Task: estimate the r2SCAN, from the optical spectrum result for CaNdB12 (Fm-3m).
Answer: Drude plasma energy ħω_p 4.17 eV

Task: estimate the Boltzmann equation in r2SCAN, with La's mass set to 45 result for the lanthanum scandium gallium oxide La2Sc2Ga2O (I4/mmm) (temperature: 300, mass of: La, mass: 45.0) (remark: without scattering by electrons; metallic, and in good metals electrons carry most of the heat; the lattice part leaves out scattering by electrons, so may be too high).
Answer: b-direction κ_ph at 300 K from the Peierls–Boltzmann equation at the r²SCAN level, with one element assigned a different atomic mass 12.60 W/(m·K) and lattice thermal conductivity along the c axis at 300 K (BTE, r2SCAN, one element's mass modified) 3.52 W/(m·K)

Q: What does Boltzmann equation in r2SCAN+rVV10, with Si's mass set to 72.6 give for Er2SiBr2 (P-3m1) (temperature: 300, mass of: Si, mass: 72.6) (remark: without scattering by electrons)?
A: The b-direction κ_ph at 300 K from the Peierls–Boltzmann equation at the r²SCAN level, with one element assigned a different atomic mass is 8.15 W/(m·K) and the lattice thermal conductivity along the c axis at 300 K (BTE, r2SCAN, one element's mass modified) is 0.82 W/(m·K).

Task: estimate the r2SCAN+rVV10 result for BaGa2Sb2O7 (R32).
Answer: average volume per atom 18 A^3/atom

Task: estimate the DFT-r2SCAN result for AuTl3Bi (P42/mnm).
Answer: average volume per atom 29 A^3/atom

Q: What does full matrix elements in PBEsol, on HSE06's bands give for ScAlCO (P6_3mc)?
A: The mobility of holes computed using the full matrix elements is 57 cm² V⁻¹ s⁻¹.

Task: estimate the DFT-r2SCAN result for Mg2HgZn2Se5 (I-4m2).
Answer: r2SCAN Boltzmann-transport lattice thermal conductivity κ_l along the best-conducting direction at 300 K 3.39 W/(m·K)

Q: What does Kwant, on bands from HSE06 with spin-orbit coupling give for wurtzite beryllia (P6_3mc) (remark: or less)?
A: The peak forward tunneling current density is -6 log₁₀ of A/cm² and the tunneling current density at 0.3 V reverse bias is -6 log₁₀ of A/cm².

Q: What does DFT-r2SCAN give for the lanthanum aluminum sulfide La3AlS6 (Cmc2_1)?
A: The a-axis lattice thermal conductivity at 300 K (r2SCAN, phonon BTE) is 3.01 W/(m·K), the component of the lattice thermal conductivity tensor along b at 300 K (DFT-r2SCAN, BTE) is 2.40 W/(m·K), the κ_L,c(300 K) from DFT (r2SCAN) + phonon BTE is 3.50 W/(m·K), the phonon mean free path at 50% cumulative lattice thermal conductivity at 300 K (BTE, r2SCAN) is 73.6 nm, the isotopically pure average lattice thermal conductivity at 300 K (r2SCAN, BTE) is 2.98 W/(m·K) and the relative weight of four-phonon processes in the scattering of heat-conducting phonons at 300 K (r2SCAN Boltzmann transport) is 4.3 %.

Task: estimate the DFT-r2SCAN result for the (21-30) surface of Hf5Sn3 (P63/mcm).
Answer: surface energy 1.6 J m-2

Task: estimate the DFT-r2SCAN result for Al3O3(PO4) (R3m).
Answer: bulk modulus B_0 188 GPa

Q: What does r2SCAN+rVV10 give for the indium gallium aluminum antimonide InGaAlSb3 (Imm2)?
A: The bulk modulus B_0 is 53 GPa.

Q: What does DFT-r2SCAN give for the (331) surface of pyrochlore yttrium hafnate?
A: The surface energy is 1.3 J m-2.

Q: What does r2SCAN+U give for the lithium copper iron oxide Li3CuFe2O6 (C2/m) (remark: without scattering by spins)?
A: The BTE-calculated LTC along the a axis at 300 K using r2SCAN+U is 6.69 W/(m·K), the lattice thermal conductivity along the b axis at 300 K (BTE, r2SCAN+U) is 11.46 W/(m·K), the c-axis lattice thermal conductivity at 300 K from the Boltzmann transport equation with r2SCAN+U is 5.86 W/(m·K), the largest eigenvalue of κ_lat (r2SCAN+U, phonon BTE, T = 300 K) is 11.46 W/(m·K) and the r2SCAN+U BTE mean phonon thermal conductivity at 300 K neglecting phonon-isotope scattering is 8.45 W/(m·K).

Q: What does DFT-r2SCAN give for the strontium silver zirconium sulfide Sr2Ag2ZrS5 (C2/m)?
A: The shear modulus of elasticity is 31 GPa and the Young's modulus E is 80 GPa.

Task: estimate the r2SCAN, intrinsic part, bands filled at 300 K result for Lu4IrCd (F-43m).
Answer: σ_SH (r2SCAN, spin ∥ spin current) 0 ħ/e S/cm and σ_SH (r2SCAN) 439 ħ/e S/cm

Task: estimate the DFT-HSE06 result for ordered Mg0.5Zn0.5O (P3m1) (temperature: 300).
Answer: BTE-predicted c-direction phonon thermal conductivity κ_ph at 300 K in HSE06 38.19 W/(m·K)

Task: estimate the DFT-r2SCAN result for the Sc-Ru-Sn compound ScRu4Sn3 (I4/mmm).
Answer: shear modulus of elasticity 103 GPa and Young's modulus E 262 GPa

Q: What does DFT-HSE06 give for the barium calcium titanium oxide BaCaTi2O6 (P4/mmm)?
A: The net magnetic moment μ is 0.0 μB per atom.

Q: What does a photodiode's simulation (drift-diffusion, with HSE06's gap and AMSET on r2SCAN's bands) give for TlTeI3 (P2_1/c) (wavelength: 355, thickness: 2000, diameter: 50, bias: 3, gap: HSE06, bands: semilocal)?
A: The photodiode f_3dB is 0.24 GHz, the photodiode quantum efficiency (QE) at 355 nm is 100 %, the product of 3 dB bandwidth and QE is 0.24 GHz and the saturation photocurrent density is 20.0 A/cm².

Q: What does DFT-r2SCAN give for the Mg-Ga compound MgGa2 (Pbam)?
A: The ρ_el-ph (T = 300 K, lowest-resistivity direction) is 14.74 micro-ohm cm.

Task: estimate the r2SCAN, from the Fermi surface result for the Sc-Rh-Sn compound ScRh2Sn2 (P4/nmm).
Answer: mean free-carrier plasma frequency ω_pl 3.87 eV

Task: estimate the Ziman's formula (on r2SCAN's electron-phonon coupling, with PBEsol's spin-orbit correction) result for the lanthanum thorium nitride LaTh3N4 (Cmmm).
Answer: phonon-limited TCR at 300 K (r2SCAN, including any SOC correction) 0.397 % per K

Task: estimate the DFT-r2SCAN result for the (010) surface of In2V2O7 (C2/m).
Answer: ionization potential 5.1 eV

Q: What does DFT-r2SCAN give for SrScIO6 (P-31c)?
A: The bulk modulus B_0 is 92 GPa.

Task: estimate the Boltzmann equation in r2SCAN result for ordered Sr0.8Ca0.2O (I4/m).
Answer: fractional contribution of intermode tunnelling to κ_ph at T = 300 K from the phonon Boltzmann equation in r2SCAN 5.57 %, lattice thermal conductivity anisotropy ratio κ_max/κ_min at 300 K (BTE, r2SCAN) 1.06, smallest eigenvalue of the κ_L tensor at 300 K (r2SCAN-BTE) 6.32 W/(m·K), average phonon broadening relative to mode frequency at 300 K from the BTE with the r2SCAN functional 3.88 % and average κ_L (r2SCAN, 300 K) 6.44 W/(m·K)

Task: estimate the r2SCAN+rVV10 result for the magnesium gallium sulfide Mg3Ga2S6 (R3).
Answer: bulk modulus B_0 44 GPa

Task: estimate the DFT-HSE06 result for the barium chromium fluoride BaCrF7 (P2_1/c).
Answer: calculated direct gap E_g^dir 2.10 eV

Q: What does r2SCAN+rVV10, from the Fermi surface give for BaBi2 (Cmcm)?
A: The mean free-carrier plasma frequency ω_pl is 3.85 eV.

Task: estimate the r2SCANh result for NaGaTeO5 (C2/c).
Answer: calculated direct gap E_g^dir 3.61 eV, density 5.08 g/cm3 and energy above the convex hull of competing phases -2 meV/atom

Q: What does HSEsol give for Mg2Si2As3P (C2)?
A: The static dielectric constant ε_0 is 10.

Q: What does DFT-r2SCAN give for the yttrium cobalt oxide Y3CoO6 (Cmc2_1) (remark: without scattering by spins)?
A: The a-axis lattice thermal conductivity at 300 K (r2SCAN, phonon BTE) is 3.33 W/(m·K), the component of the lattice thermal conductivity tensor along b at 300 K (DFT-r2SCAN, BTE) is 2.93 W/(m·K), the κ_L,c(300 K) from DFT (r2SCAN) + phonon BTE is 4.85 W/(m·K), the isotopically pure average lattice thermal conductivity at 300 K (r2SCAN, BTE) is 3.70 W/(m·K) and the r2SCAN Boltzmann-transport lattice thermal conductivity κ_l along the best-conducting direction at 300 K is 4.85 W/(m·K).